Within TM, W3Ni2 (No. 12) is found to have an electronic DOS in a window of about ±0.2 eV centered on the Fermi energy of 0.509 states/eV per atom. Within HSE06+D3(BJ), ordered Zr0.5Ti0.5S3 (No. 6) (sheared by +1.8% between the [010] and [001] axes) is found to have a frequency of the lowest Γ-point optical mode (negative values denote imaginary frequencies) of 85.10 1/cm. Within DFT (PBEsol), Sc3As2S (No. 164) (+1.2% (0001) biaxial strain) is found to have a volume per atom of 19 A^3/atom. Al3BN2P2 (No. 156) was studied in optB86b-vdW, where its volume per atom equals 13 A^3/atom. Within DFT (PBEsol), CaFe2O4-type SrIn2O4 (under uniaxial strain of +2.4% in the [001] direction, other dimensions fixed) is found to have a frequency of the lowest Γ-point optical mode (negative values denote imaginary frequencies) of 65.02 1/cm, a mean high-frequency relative permittivity of 4.742 and a static refractive index n(0) averaged over directions of 2.178. YPtAl (No. 189) was studied in hybrid DFT (HSE06), where its frequency of the lowest Γ-point optical mode (negative values denote imaginary frequencies) equals 77.60 1/cm. Within SevenNet-0 (machine-learned potential), Mg2Nb2Se7 (No. 12) is found to have an E_form of -0.7 eV/atom. Within DFT-LDA, Cs3TaS2Se2 (No. 42) (+1% (001) biaxial strain) is found to have a computed smallest direct gap of 2.372 eV. Within r2SCAN+rVV10, Pt2Se2ClF3 (P1) (on the lattice of Pt2Te2ClF3) is found to have a frequency of the lowest Γ-point optical mode (negative values denote imaginary frequencies) of 54.22 1/cm. ordered ZnSe0.6Te0.4 (No. 160) was studied in optB86b-vdW, where its mh* (harmonic average over directions) equals 0.191 m0. Within optB88-vdW, Pb2Cd2S3Te (Pm) (+4.5% uniaxial strain along [010]) is found to have a volume per atom of 31 A^3/atom. Within DFT (PBEsol), Y4Te3S4 (C2/m) is found to have an electron effective mass of 0.31 m0.